Simulation summary

gaseous RuF, name: ruthenium monofluoride by CCSD(T)//ωB97X-D3(BJ) (remark: not checked against measurements; includes a large, rough spin-orbit shift; not a one-electron transition, so may not be a spectrum's first strong band) => VEA 1.52 eV, vertical detachment energy (VDE) of the anion 1.62 eV
CH3NCH2 on Mo(321) by detailed balance with unit sticking on r2SCAN+rVV10//rev-vdW-DF2 (remark: the same calculation in rev-vdW-DF2 missed its lab check on binding energies) => log10 of the desorption rate constant in s⁻¹ at 200 °C -13.4, log10 of the desorption rate constant in s⁻¹ at 300 °C -8.1, log10 of the desorption rate constant in s⁻¹ at 400 °C -4.3
H interstitial in amorphous In-Ga-Zn-O (In:Ga:Zn = 3:1:1), charge -1, H bonded to an O whose In neighbours lie at 2.17 and 2.18 Å, next O at 1.78 Å from the H by r²SCAN (remark: a learned potential made the glass; this method's wavenumbers just missed their lab check) => harmonic vibrational frequency of the O-H stretch 3416 cm^-1, interatomic distance of the O–H bond 0.979 angstrom, H Bader charge 0.60 e
nitrogen substituting for oxygen in amorphous indium gallium oxide with In:Ga = 1:2, O site, originally CN = 3 with r(O–Ga) = 1.94, 1.97 Å and r(O–In) = 2.19 Å by r²SCAN (remark: a learned potential made the glass; not checked against measurements, and a related check on crystals missed; a single hole may be bound too weakly; one site in one model) => donor ionization energy (0/+1) 1.07 eV, acceptor level (-1/0) below Ec 0.52 eV, donor level (0/+1) above Ev 0.81 eV, acceptor ionization energy (-1/0) 1.36 eV
the first transition state in the aqueous cleavage of the Si-Si bond of Si(OH)-Si across the dimer of a nine-atom cage cut from Si(100) and capped with H (a cluster model of silicon) by OH⁻, 3 further explicit waters, etchant at 1 mol/L, direct path with no adduct; at this point: Si-O forms and Si-Si breaks by B3LYP-D4/C-PCM => Si-Si bond distance (bond to the leaving group) 2.418 angstrom, magnitude of the imaginary vibrational frequency 66 cm^-1, length of the forming Si–O bond 2.699 angstrom, angle between the forming bond and the leaving-group bond 178 °
InN (#186), substitutional Fe on the In site at the (10-10) IDB*, q = 0 by HSE06 on r2SCAN geometries (remark: not checked against measurements) => segregation energy at the site closest to the fault plane (negative = bound) -0.066 eV, ΔE_seg (most favorable site near the fault, negative = segregation favored) -0.078 eV
H in an interstitial site of the (103) symmetric tilt grain boundary about [010] in C11b MoSi2, one segregated atom for every 0.99 nm² of boundary by r²SCAN (remark: not checked against measurements) => ground-state-site segregation energy from an interstitial site in bulk MoSi2 (negative if energetically favourable) 0.00 eV
TaN (P-6m2), B trapped at a vacancy of Ta by PBEsol on rescaled r2SCAN geometries (remark: not checked against measurements) => log10 of the vacancy-to-host-atom ratio at which half of the boron is trapped at 100 °C -51.4, log10 of the vacancy-to-host-atom ratio at which half of the boron is trapped at 400 °C -29.0, log10 of the vacancy-to-host-atom ratio at which half of the boron is trapped at 800 °C -18.6
TaAs (I41md), free-standing 0.52 nm thick (100) film, 3 atomic layers by r²SCAN (remark: this method missed its lab check on elements' work functions) => work function Φ 4.72 eV
hydroxylated monoclinic ZrO2(-111), with 4.5 bridging OH per nm², carrying the product of O-H* + Ru(EtCp)2 → O-Ru(EtCp)* + EtCpH, H2 adsorbed, 1.33 nm² cell, gas at 10 Pa by transition-state theory on rev-vdW-DF2//r2SCAN+rVV10 (remark: not checked against measurements; the precursor's own reaction is doubtful) => log10 of the equilibrium fractional coverage by the intact molecule at 250 °C, ignoring reactions -9.9
amorphous Si3N4, surface groups: 4.3 NH2/nm² + 4.3 NH/nm², HfI4 adsorbed on a full inhibitor layer of acetic acid (bound by AcOH + NH2* → C2H3O2* + NH3; 4.3 per nm²), less one molecule per cell,, in-plane cell area 1.16 nm², pressure of the gas 10 Pa by transition-state theory on r2SCAN+rVV10 (remark: not checked against measurements; one patch of a glass that a learned potential made; the slab has a lower form; with estimated vibrations) => log10 of the equilibrium fractional coverage by the intact molecule at 250 °C, ignoring reactions 0.0
a-InGaZnO (In:Ga:Zn = 5:1:3), O atom (bonded to 2 In and 2 Zn; 3.21 Å from the defect) at an O vacancy (charge +2; the missing O was bonded to 3 In; nearest metals In at 2.1 Å, In at 2.4 Å, In at 2.5 Å, Ga at 3.1 Å and Zn at 3.5 Å) by HSE06 on r2SCAN geometries (remark: such values missed their lab check; a learned potential made the glass) => ¹⁷O quadrupole coupling constant (C_Q) -2.76 MHz